Th<sub>8</sub>Al<sub>12</sub>La<sub>6</sub>CaNaSi<sub>12</sub>O<sub>20</sub> [No. 166]; Meep, on r²SCAN; wire-grid extinction ratio at 365 nm: 33.3 dB; wire-grid transmittance at 365 nm: 64 %